DFT results

Within HISS, C on Ga's site with added H near the interface of Al2O3 on cation-terminated In0.5Ga0.5As(001) (2.9 Å into the In0.5Ga0.5As from interface 1, the upper cation-terminated (001) face of In0.5Ga0.5As against Al2O3) (remark: one site in one model; includes a wider rearrangement of the stack; the defect moves or rebonds away from this site; not checked against measurements) is found to have a ΔE(passivation) with H$_2$ molecules as the source or sink of atoms, for ε$_F$ at midgap in In$_{0.5}$Ga$_{0.5}$As (negative values exothermic) of -1.30 eV. an As vacancy with added H near the interface of Al2O3 on In-terminated InAs(001) (2.0 Å into the InAs from interface 1, the upper cation-terminated (001) face of InAs against Al2O3) was studied in r2SCAN meta-GGA (remark: one site in one model; a nearby site is lower; a lower state of another sort isn't counted; includes a wider rearrangement of the stack; the defect moves or rebonds away from this site; its depth differs with its charge; not checked against measurements), where its ΔE(passivation) with H$_2$ molecules as the source or sink of atoms, for ε$_F$ at midgap in InAs (negative values exothermic) equals 0.56 eV. Within HSE06 hybrid DFT, Ge_3≡Ge• + H near the GeO$_2$/Ge(001) interface (0.8 Å into the Ge from interface 1) (remark: one site in one model; a lower structure may be missing; not checked against measurements) is found to have a passivation reaction energy referenced to molecular H$_2$ (E$_F$ at Ge mid-gap, negative = exothermic) of -0.49 eV. O-deficient site (V_O) with added H close to the a-ZrO$_2$/a-SiO$_2$ interface (1.2 Å into the amorphous ZrO2 from interface 1) was studied in HISS (remark: one site in one model; the defect moves or rebonds away from this site; a lower structure may be missing; the passivant doesn't stay bonded at the defect; includes a wider rearrangement of the stack; an unsure charge correction; its depth differs with its charge; not checked against measurements), where its passivation energy with respect to molecular H$_2$ for E$_F$ at midgap of amorphous ZrO$_2$ (exothermic < 0) equals -1.31 eV. the H-decorated V_O near the interface of HfO$_2$/SiO$_2$/Si(001), model 2 (2.6 Å into the amorphous SiO2 from interface 1, the upper (001) face of Si against SiO2) was studied in r2SCAN meta-GGA (remark: one site in one model; not checked against measurements), where its passivation reaction energy referenced to molecular H$_2$ (E$_F$ at Si mid-gap, negative = exothermic) equals -0.38 eV. Within r2SCAN meta-GGA, V_O–2H complex near the interface of a-HfO$_2$ on a-Al$_2$O$_3$ (0.1 Å into the amorphous Al2O3 from interface 1) (remark: one site in one model; the defect moves or rebonds away from this site; a lower structure may be missing; the passivant doesn't stay bonded at the defect; its depth differs with its charge; not checked against measurements) is found to have a passivation energy with respect to molecular H$_2$ for E$_F$ at midgap of amorphous HfO$_2$ (exothermic < 0) of 0.77 eV.